First-principles data

We ran r2SCAN+rVV10 on the etch step (*Si)2SiI2 + I(g) → (*Si)SiI3 + *Si• (I• breaking the Si-Si back bond; once the site has reacted with 1 HI) on mono-H-terminated Si(100)-(2×1) (one H bonded to each dimer atom) (surface area of 1.18 nm² per cell) (remark: its electronic state is in doubt) and found that its d_Si-I (new bond, product) is 2.47 Å.